DFT results

| crystal | space group | case | functional | remark | calculated gap between filled and empty levels [eV] |
|---|---|---|---|---|---|
| Rh2O3(II)-type Fe2O3 | - | nickel substituting for iron, on 1 of 16 sublattice sites | r2SCAN meta-GGA | doubtful: the moment doesn't fit the electron count, so bands are partly filled on this k-mesh | 0.000 |
| Mn2CoAl | F-43m | silver substituting for manganese (next to 4 Co and 4 Mn), on 1 of 16 sublattice sites | HSE06 hybrid DFT | - | 0.000 |